At the r2SCAN level, K5AlGe8 (space group R-3m) shows a Ge–Ge nearest-neighbor distance of 2.50 Å, an Al–Ge nearest-neighbor distance of 2.64 Å, a K–Ge nearest-neighbor distance of 3.28 Å and a K–K nearest-neighbor distance of 3.33 Å. At the r2SCAN level, Sc3As2 (space group P4/m) shows an average Bader volume of Sc of 13.1 Å³ and an average Bader volume of As of 32.0 Å³. At the r2SCAN level, Y12Ni6P (space group Im-3) shows a σ_abs/V for a small spherical nanoparticle in water at λ = 400–700 nm of 15 μm²/μm³ and a σ_abs/V for a small spherical nanoparticle in water at λ = 700–1350 nm of 6.2 μm²/μm³. At the r2SCAN level, Ta2NiIr (space group I4/mmm) shows a shear modulus of 88.2 GPa, a Young's modulus of 237 GPa, a ν of 0.35, a volumetric mass density of 17 g cm⁻³, a B of 257 GPa and a universal anisotropic index of 2.1. According to r2SCAN+rVV10 shifted to the HSE06 gap, AgClF2 (space group P-1) has a computed absorption onset energy minus bandgap of 0.06 eV, an energy at which direct absorption first reaches 10 per micrometre of 2.04 eV and an ideal PCE at 0.5 μm absorber thickness (direct transitions only) of 20.8 %. At the r2SCAN level, TiMoB4 (space group Immm) shows a ρλ along the worst axis of 10.6 ×10⁻¹⁶ Ω m². According to r2SCAN, Rh3InGa2 (space group P4/mmm) has a Rh 4d contribution to N(EF) in states per eV per Rh atom of 0.36, an In 5s contribution to N(EF) in states per eV per In atom of 0.018, an In 5p contribution to N(EF) in states per eV per In atom of 0.17, a Ga 4s contribution to N(EF) in states per eV per Ga atom of 0.019 and a Ga 4p contribution to N(EF) in states per eV per Ga atom of 0.12. According to r2SCAN+rVV10, MnTiS4 (space group C2/m) has a magnetic moment of 0.00 Bohr magnetons per atom. At the r2SCAN level, NpPd2Si2 (space group I4/mmm) shows an average QTAIM charge of Np of 1.56 e, an average QTAIM charge of Pd of -0.74 e and an average QTAIM charge of Si of -0.04 e. According to r2SCAN, La4MgCo (space group F-43m) has an ωp of 1.36 eV, a Fermi velocity vF (rms) of 1.50 ×10⁵ m/s and a ρλ of 42.5 ×10⁻¹⁶ Ω m². According to r2SCAN+U, Na2NiSi4O10 (space group P-1) has a Pugh ratio (K/G) of 1.50, a P-wave velocity VP of 6.18 km/s, a transverse elastic wave velocity vt of 3.67 km/s, an average speed of sound of 4.06 km/s, a Debye temperature of 520 K and a minimum lattice thermal conductivity of 1.4 W/m-K. According to r2SCAN, V12NiAl3 (space group Pmmm) has a Ni magnetic moment of 0.14 μB.